Calculated properties

Task: estimate the r2SCAN+rVV10 with HSE06 band edges result for F-43m ZnS(110) on R-3m Bi2GeTe4(0001).
Answer: valence-band edge of ZnS above that of Bi2GeTe4 -1.34 eV and conduction-band edge of ZnS above that of Bi2GeTe4 1.72 eV